Within r2SCAN, TaNiGe (space group Pnma, no. 62) is found to have an atomic volume of 14.0 Å^3/atom.
CuYTe2 (space group I-42d) was studied in PBEsol, where its minimum optical phonon frequency ω_min at the Γ point (imaginary modes negative) equals 33.30 cm^-1.
Li3H3I2ClBr3 (space group Cm) (+1% biaxial strain in the (001) plane, other dimensions held) was studied in PBEsol, where its minimum optical phonon frequency ω_min at the Γ point (imaginary modes negative) equals 26.64 cm^-1, its mean clamped-ion dielectric constant equals 3.186 and its orientationally averaged refractive index in the long-wavelength limit equals 1.785.
Within HSE06, CaNi4S8 (space group R-3m, no. 166) is found to have a formation energy from the elements of -0.51 eV/atom.
VPt (space group P4/mmm) (-1% uniaxial strain along [001]) was studied in HSE06, where its DOS within ~0.2 eV of EF equals 0.418 states/eV per atom, its mean carrier speed at the Fermi energy equals 7.003 10⁵ m/s, its E(ε) − E(0) equals 1.648 meV/atom and its uniaxial normal stress (compression negative) equals -3.423 GPa.
MgZnO2 (space group P3m1) (+2% biaxial strain in the (0001) plane) was studied in rigid-ion Morse (force field), where its atomic volume equals 11.9 Å^3/atom.
Within PBEsol, L12 PtCu3 is found to have a DOS within ~0.4 eV of EF of 0.486 states/eV per atom.
Within PBEsol, fcc Cu (+1.8% shear deformation between [001] and [110]) is found to have a resistivity ρ at 300 K of 1.7 μΩ-cm. In the lab, unstrained Cu (Fm-3m) shows a resistivity of 1.72 μΩ cm (OFHC copper).
Within HISS, SnTe (space group R-3m, no. 166) is found to have a calculated bandgap energy of 0.00 eV. Experimentally, SnTe (NaCl type, Fm-3m) has a band gap of 0.18 eV (at L).
Mg2SnGeAs4 (space group I-4, no. 82) was studied in TM, where its hole effective mass (harmonic mean over directions) equals 0.201 m_0.
Within r2SCAN, Sr4PBiO (space group I4mm, no. 107) is found to have an atomic volume of 29.4 Å^3/atom.
HgZn7S6Se2 (space group P3m1, no. 156) was studied in Stillinger-Weber (force field), where its B0 equals 83 GPa.